Within DFT-PBEsol, Sr2NbRuO6 [P4/mbm] is found to have a calculated density of 6.228 g/cm^3, an avg. NN distance rNN of 2.084 angstrom, an a-axis length of 5.595 angstrom and a lattice constant c of 7.926 angstrom.

hexagonal close-packed Pd was studied in DFT-PBE, where its calculated density equals 11.49 g/cm^3, its avg. NN distance rNN equals 2.766 angstrom, its a-axis length equals 2.766 angstrom, its lattice constant c equals 4.641 angstrom and its mean Pd-site bond distance (CN = 12) equals 2.792 angstrom. As measured, Pd (Fm-3m) has a density of 12 g/cm³ (near STP).

Within DFT-PBE, LiFeP2O7 [P21] (spins alternating (001) planes) is found to have a calculated density of 2.911 g/cm^3 and an avg. NN distance rNN of 1.613 angstrom.

Sn2TiTaO6 [P4/mmm] was studied in DFT-r2SCAN, where its calculated density equals 7.346 g/cm^3, its avg. NN distance rNN equals 2.128 angstrom, its a-axis length equals 3.987 angstrom, its lattice constant c equals 7.996 angstrom and its mean Sn-site bond distance (CN = 12) equals 2.828 angstrom.